Calculated properties

1. AgNiF<sub>4</sub> in Cmmm: r2SCAN+U magnetisation μ<sub>0M</sub> 0.15 T, spin polarization at E<sub>F</sub> 100 %
2. Mn<sub>3</sub>Rh<sub>4</sub>Sb in I4/mmm: r2SCAN magnetisation μ<sub>0M</sub> 1.40 T, spin polarization at E<sub>F</sub> 71 %
3. K4PaPu3Te8 in R-3m: r2SCAN+rVV10 magnetisation μ<sub>0M</sub> 0.34 T, spin polarization at E<sub>F</sub> 100 %
4. La<sub>3</sub>Mg<sub>2</sub>In in P4/mmm: r2SCAN magnetisation μ<sub>0M</sub> 0.013 T, spin polarization at E<sub>F</sub> -4 %
5. FeIr2Zn in C2/m: r2SCAN magnetisation μ<sub>0M</sub> 0.81 T, spin polarization at E<sub>F</sub> -34 %
6. MgTiMo(PO<sub>4</sub>)<sub>3</sub> in R3c: r2SCAN+U magnetisation μ<sub>0M</sub> 0.16 T
7. CsTlCrCl<sub>6</sub> in P312: r2SCAN+U+rVV10 magnetisation μ<sub>0M</sub> 0.078 T
8. Na<sub>5</sub>WO<sub>6</sub> in C2/m: r2SCAN magnetisation μ<sub>0M</sub> 0.080 T, spin polarization at E<sub>F</sub> -100 %
9. TiFe<sub>4</sub>Pt in F-43m: r2SCAN magnetisation μ<sub>0M</sub> 1.40 T, spin polarization at E<sub>F</sub> -74 %
10. Ag2RhF6 in P42/mnm: r2SCAN magnetisation μ<sub>0M</sub> 0.087 T, spin polarization at E<sub>F</sub> -100 %
11. Cs<sub>4</sub>KPu<sub>3</sub>O<sub>12</sub> in I4/m: r2SCAN+U magnetisation μ<sub>0M</sub> 0.16 T
12. TiMn<sub>6</sub>Ge<sub>6</sub> in P6/mmm: r2SCAN magnetisation μ<sub>0M</sub> 0.84 T, spin polarization at E<sub>F</sub> 14 %